Computed values

According to r2SCAN on r2SCAN+rVV10 geometries, intact adsorbed SiCl4 on (NH₂ + H)/Si(100)-(2×1) (one pair per dimer, all NH₂ on one side of the row) (coverage 0.85 × 10¹⁴ cm⁻²) has an adsorption-induced vacuum level shift ΔE_vac (relative to the surface without adsorbate) of 1.04 eV.